{"compound": "Mo at the Σ7 (21-30)[0001] STGB of Ru (hcp)", "system": "dopant on Ru site, 1.64 dopant atoms/nm²", "method": "r2SCAN", "minimum Mo-Ru distance [angstrom]": 2.64, "QTAIM (Bader) atomic charge of the Mo solute [e]": 0.82, "solute-induced expansion normal to the boundary (relative to the clean boundary) [angstrom]": 0.01}
{"compound": "O2 adsorbed on Rh(111) precovered with 4.0 Cl per nm²", "system": "1.01 nm² cell", "method": "rev-vdW-DF2", "net Bader charge of the adsorbate [e]": -0.64, "work function shift upon adsorption [eV]": 0.28, "largest harmonic frequency of the adsorbed species [cm-1]": 795}
{"compound": "gaseous TiCl4(NMe3)", "system": "name: tetrachloro(trimethylamine)titanium", "method": "ωB97X-D3(BJ)", "zero-point energy EZP [eV]": 3.565}
{"compound": "Si(110) slab with H atoms on the remaining surface sites", "system": "gain peak (mostly the Ge-H stretch of GeH bonded to two Ge and two Si) in the infrared difference spectrum (after less before, reacting groups only, field normal to the surface, 20 cm-1 line width) of the step GeH3* → GeH* + H2(g) (at two bonded surface atoms (Ge-GeH3 and Ge-H)), lateral cell size 1.3 nm²", "method": "r2SCAN+rVV10", "remark": "not checked against measurements; this method's intensities are noisy on Si and Ge, and weak ones by twofold or more; the product may have lower forms", "per-cell gain in infrared absorption intensity, given as that of one equally tall line [km/mol]": 4.5}
{"compound": "one Cu atom on free-standing monolayer 1T-PtSe2 with one Se vacancy in the upper face", "system": "where it lands from below", "method": "r2SCAN+rVV10", "Cu Bader charge [e]": 0.46, "Hirshfeld magnetic moment of Cu [μ_B]": 0.07, "net spin magnetization [μ_B]": 1, "shortest Cu-Se distance [angstrom]": 2.27, "shortest Cu-Pt distance [angstrom]": 2.50}
{"compound": "amorphous InGaZnO4 of low density (5.53 g/cm³)", "system": "In atom (with a share of the trapped electrons; neighbours O at 2.11 and 2.26 Å; nearest metal Ga at 2.91 Å; 2.31 Å from the defect) at an O vacancy holding one H (charge -1; as H on metal; the missing O was bonded to 1 In, 1 Ga and 2 Zn; nearest metals Zn at 1.9 Å, Ga at 1.9 Å, In at 2.3 Å, Zn at 2.4 Å and Ga at 3.5 Å)", "method": "r2SCAN", "remark": "a learned potential made the glass; it may ionize in a larger cell; metals trap two of the electrons, and in HSE06 such forms are almost never as stable as charge +1", "change in s-orbital occupation in the atomic sphere relative to the same atom in the defect-free structure": 0.36}
{"compound": "gas-phase dissociative ionization e⁻ + SbH2(tBu) → SbH2⁺ + tBu + 2 e⁻", "method": "PBE0-D3(BJ)//ωB97X-D3(BJ)", "remark": "not checked against measurements", "thermochemical onset at 0 K [eV]": 10.68}
{"compound": "a-SiCN:H with 39 at.% H (modeled as Si36N22C28H54)", "system": "one triplet O2 molecule, lowest-energy site in one cell, centered 2.79 Å from the nearest atom of the pristine glass, shortest contact O–H 2.67 Å", "method": "r2SCAN+rVV10", "remark": "not checked against measurements; the glass is a bond-switching model; the search can miss sites where the gas takes an electron or reacts", "E(host + dissolved gas) − E(host) − E(free gas) [eV]": -0.26, "zero-point vibrational energy (ZPVE) correction to the solution energy [eV]": 0.01}
{"compound": "bare alpha-Al2O3 (0001)", "system": "surface Al atom (bonded to H and 3 O; 0.5 Å above the adsorbate-free surface's top heavy atom) beside reacted Si2H6 (split into H5Si2 (on O) and H (on Al)), surface concentration Γ = 0.73 nm⁻²", "method": "HSE06 ΔSCF on r2SCAN+rVV10 geometries", "remark": "its lab check passed, but had no case like this; its calibration, in a metal, may not carry over; other products may be lower", "Al 2p3/2 core-electron binding energy (CEBE) from the adsorbate-free substrate's vacuum level on a scale anchored to one measured line [eV]": 78.40}
{"compound": "bare tungsten(110)", "system": "reaction C3H9Si* + H2O → C3H10OSi + H* at a full inhibitor layer of chlorotrimethylsilane (bound by SiMe3Cl → SiC3H9* + Cl*; 2.0 per nm²), lateral cell area: 1.48 nm²", "method": "optB88-vdW//r2SCAN+rVV10", "remark": "r2SCAN+rVV10 missed its lab check on layers' densities and losses; a higher saddle may lie on the way; includes a rearrangement of the surface", "activation barrier from the adsorbed state [eV]": 0.76}
{"compound": "amorphous Si3N4 with areal densities of 4.3 × 10¹⁴ NH2/cm² and 4.3 × 10¹⁴ NH/cm²", "system": "O atom (in C5HF6O2, which has no bond to the surface; bonded to C; accepting an H bond from N; one of 2 alike) of reacted hexafluoroacetylacetone (enol) (split into C5HF6O2 (with no bond to the surface) and H (on N)), surface concentration Γ = 0.86 nm⁻²", "method": "HSE06 ΔSCF on r2SCAN+rVV10 geometries", "remark": "its lab check passed, but had no case like this; one small patch, and a learned potential made the glass; the surface is metastable, as it has a lower form; other products may be lower", "O 1s core-electron binding energy (CEBE) from the adsorbate-free substrate's vacuum level on a scale anchored to one measured line [eV]": 535.15}
{"compound": "a-InZnO (In:Zn = 1:3)", "system": "O atom (bonded to 3 In and 1 Zn; 3.19 Å from the defect) at an O vacancy (charge +2; the missing O was bonded to 2 In and 2 Zn; nearest metals In at 2.1 Å, Zn at 2.6 Å, Zn at 2.6 Å, In at 2.7 Å and Zn at 3.2 Å)", "method": "r2SCAN", "remark": "not checked against measurements; a learned potential made the glass; includes a lasting rearrangement of the glass; without the cell's charged background, about 0.2 eV higher per unit of positive charge; with the core hole its sign may differ", "initial-state contribution to the O 1s binding energy shift from the average over O atoms in the defect-free film [eV]": 0.26, "initial-state O 1s core-level shift (CLS) from the same atom's binding energy in the pristine structure [eV]": 0.41}
{"compound": "the gas-phase dissociative ionization e⁻ + AlF(OH)2 → AlF(OH) + OH⁺ + 2 e⁻", "method": "ωB97M-V//ωB97X-D3(BJ)", "remark": "not checked against measurements", "thermochemical onset at 0 K [eV]": 18.50}
{"compound": "amorphous SiO2 with 4.1 OH per nm²", "system": "band of the bend of SiH bonded to two Cl and O (mixed with the skeletal bend at SiH bonded to two Cl and O; the higher in wavenumber of 2 such; one mode per cell) at the reacting site after the step O-H* + SiHCl3 → O-SiHCl2* + HCl, 1.5 nm² cell", "method": "rev-vdW-DF2", "remark": "such values missed their lab check in r2SCAN+rVV10; one small patch, and a learned potential made the glass; the product may have lower forms", "harm. freq. [cm-1]": 812}
{"compound": "2H-MoSe2 (P63/mmc) containing 2.0×10²¹ cm⁻³ substitutional Ta_Mo defects (12.5% of Mo sites)", "system": "layered bulk, neutral dopants in a periodic supercell, undoped r2SCAN+rVV10 lattice parameters, without SOC", "method": "r2SCAN on r2SCAN+rVV10 geometries", "remark": "not checked against measurements", "conduction band edge shift ΔEc on doping (lowest split level) [eV]": 0.075, "fraction of conduction-band-edge spectral weight in the lowest of the split levels [%]": 77, "energy shift on doping of the second-lowest component of the split conduction band minimum [eV]": 0.202, "spectral weight of the second-lowest CBM-derived level [%]": 14}
{"compound": "hexagonal La2O3", "space_group": "P-3m1", "system": "Si migration by the interstitial mechanism, path: the lowest for long-range travel within one plane, charge 0", "method": "r2SCAN", "remark": "not checked against measurements", "activation energy for migration [eV]": 1.05}
{"compound": "the gas-phase reaction W(OH)6 → W(OH)5 + OH", "method": "ωB97M(2)//PBE0-D3(BJ)", "remark": "not checked against measurements", "bond-breaking enthalpy at 298 K [kJ mol⁻¹]": 325.8}
{"compound": "wurtzite GaN alloyed with Yb at 25% of the cation sites", "system": "fully relaxed, single Ga36Yb12N48 SQS", "method": "PBEsol", "remark": "not checked against measurements", "static relative permittivity εr normal to c at constant strain": 10.98, "c-axis static dielectric constant, strain-clamped": 13.28}
{"compound": "the reaction MoCl5* → MoCl4* + Cl* on Mo(110) precovered with 8.0 Cl per nm²", "system": "1.12 nm² cell", "method": "RPBE//rev-vdW-DF2", "remark": "the barrier may be too high, as the path starts above the reactants' lowest state; the layer rearranges into a higher form than its reference, and a lower one may exist; the barrier may be too low, as DFT didn't follow the whole path; the clean surface's value is doubtful; it binds differently on the clean surface; the top lies below the separated reactants or products", "transition-state energy relative to that on the clean surface, both referenced to the gas phase [eV]": 5.46}
{"compound": "the gas-phase ion-pair formation e⁻ + MoCl4(NMe2) → MoCl4⁻ + NMe2⁺ + e⁻", "method": "ωB97M-V//ωB97X-D3(BJ)", "remark": "not checked against measurements; a ground state's spin is unsure; the ion is taken intact, though it has a lower isomer", "thermochemical onset at 0 K [eV]": 7.53}
{"compound": "gaseous Ga(CH3O)F2", "method": "ωB97X-D3(BJ)", "μ_tot [D]": 2.31}
{"compound": "gas-phase reaction AlH(CH3)2 → AlH(CH2) + CH4", "method": "r2SCAN-D4//PBE0-D3(BJ)", "remark": "not checked against measurements", "molar enthalpy of reaction at 298 K [kJ mol⁻¹]": 261.6}
{"compound": "amorphous phase of In-Ga-Zn-O with 1:3:2 cation stoichiometry", "system": "Ga atom (bonded to 5 O; 2.76 Å from the defect) at interstitial H (charge +1; as a hydroxyl; nearest metals Zn at 2.4 Å, Zn at 2.5 Å, Ga at 2.6 Å, Zn at 2.7 Å and In at 2.7 Å)", "method": "LAK on r2SCAN geometries", "remark": "such values missed their lab check; a learned potential made the glass", "⁷¹Ga quadrupolar coupling constant C_Q [MHz]": 16.6}
{"compound": "organosilicate glass (SiCOH) with 25% of its bridges as Si-CH2-Si (Si32C16O48H32 model)", "system": "one Ne atom, lowest-energy site in one cell, centered 2.73 Å from the nearest atom of the pristine glass, shortest contact Ne–H 2.74 Å", "method": "PBE0-D3(BJ) on r2SCAN+rVV10 geometries", "remark": "not checked against measurements; the glass is a bond-switching model", "E(host + dissolved gas) − E(host) − E(free gas) [eV]": -0.05}